Compound	System	Method	Remark	Result
Mn3/Ag(111)	lowest-energy isomer identified, without surface reaction	RPBE	the same calculation in r2SCAN+rVV10 missed its lab check	binding energy per atom against isolated adatoms (positive if bound) 0.39 eV; energy to detach one atom as an isolated adatom 0.84 eV; binding energy per atom against free atoms (positive if bound) 1.80 eV
supported Sn_3 cluster on 1L SnS2 (1T polytype)	lowest-energy isomer identified, without surface reaction	rev-vdW-DF2	the same calculation in r2SCAN+rVV10 missed its lab check	binding energy per atom against isolated adatoms (positive if bound) -0.02 eV; energy to detach one atom as an isolated adatom 0.14 eV